Calculated properties

compound, system, theory, "mean length of the Ge-Ge bonds anchoring it to the surface, before the kick [Å]", pre-kick Ge-Br bond length in the group [Å], summed Bader atomic charges of the moiety before the momentum kick [e]
"initially bare Ge(100), with buckled dimers (p(2×2)), then modified (added HBr: 0.8 per nm²)", "recoil ejection of GeBr from the surface, kick along the outward normal to the group GeBr as a whole, which has 3 Ge-Ge bonds to the surface and whose Ge lies 2.23 Å below the highest atom, 1.28 nm² cell at 0 K", r2SCAN, 2.49, 2.36, -0.15